compound, symmetry, method, remark, result
Ba4ZnBi5, "C2/m, no. 12", DFT-HSE06, doubtful: the cell's symmetry or starting geometry may have kept it from a lower structure, ω_max(Γ) of the simulation cell 186.8 cm-1
Sr4Sn4AsP3, Cm, DFT-r2SCAN, -, ω_max(Γ) of the simulation cell 373.3 cm-1; ΔE_mix vs. Cmcm SrSnAs and Cmcm SrSnP -1.878 meV atom⁻¹